DFT results

formula, space group, case, method, result
(010) V2HfTa2C5 surface, Immm, thickness t = 6.6 Å, GGA-PBEsol, D(E) averaged from about 0.2 eV below to about 0.2 eV above EF 0.332 states/eV per atom
ordered GaAs0.4Sb0.6, -, "(100)-oriented film, slab thickness ca. 8 Å, Miller indices {110} in the underlying cubic lattice, N substitution at the outermost As positions", GGA-PBEsol, IP 4.72 eV
LaAlRu, Imma, "ε_biaxial = +2.25%, strain plane (001) in the ordered-cell basis", GGA-PBEsol, D(E) averaged from about 0.4 eV below to about 0.4 eV above EF 0.698 states/eV per atom
(11-20) CoCu surface, P-6m2, thickness t = 5.0 Å, GGA-PBEsol, WF 3.91 eV